First-principles data

Formula; Space group; System; Method; a [Å]; Cell parameter along the c axis [Å]; D_calc [g/cm^3]; Mean distance to the closest neighbouring atom [Å]; Shortest bond length from Zr to its first coordination sphere [Å]; Longest Zr–X distance (X = first-shell neighbor) [Å]
Li2ZrMoO6; R3; at 2.5 GPa; PBE; 5.177; 13.93; 4.575; 1.936; 1.993; 1.993